Calculated properties

[r2SCAN ΔSCF on r2SCAN+rVV10 geometries] clean TiN(100) surface, surface Ti atom (bonded to 5 N; 0.2 Å below the surface's top heavy atom; one of 13 alike) (remark: its lab check passed, but had no case like this; its calibration, in a metal, may not carry over): Ti 2p3/2 core-level binding energy relative to EF (calibrated against one experimental peak) = 454.80 eV